DFT results

| crystal | case | theory | remark | result |
|---|---|---|---|---|
| zb-GaN supercell with Be substituted at 12.5% of the cation positions and 4.17% of the N positions emptied to compensate | unstressed, disorder represented by a single Ga42Be6N46 quasirandom cell | r2SCAN+rVV10 | the same calculation in HSE06 missed its lab check | theoretical VBM–CBM gap (counting any defect levels) 1.4 eV |
| a (001) superlattice of perovskite SrTiO3 and SrHfO3 | 1 and 1 cation planes in turn, stress-free, space group Pc | HSE06 on r2SCAN+rVV10 geometries | not checked against measurements; its symmetry isn't settled | theoretical VBM–CBM gap 4.0 eV |
| wurtzite-structure GaN with 16.7% of its cation sites occupied by Dy | unstressed, disorder represented by a single Ga40Dy8N48 quasirandom cell | r2SCAN+rVV10 | the same calculation in HSE06 missed its lab check; 4f levels left out | theoretical VBM–CBM gap (counting any defect levels) 2.3 eV |
| layered hexagonal (held flat) AlN with Y on 33.3% of the cation sites | stress-free, one quasi-random Al32Y16N48 cell | r2SCAN+rVV10 | the same calculation in HSE06 missed its lab check | theoretical VBM–CBM gap (counting any defect levels) 1.9 eV |